Simulation summary

KCuAgBiCl6 [R3] was studied in DFT-r2SCAN (remark: doubtful: the cell and its end members may not have kept one structure), where its mixing enthalpy with respect to R-3 KCu2BiCl6 and R-3 KAg2BiCl6 equals 0.063 meV per atom.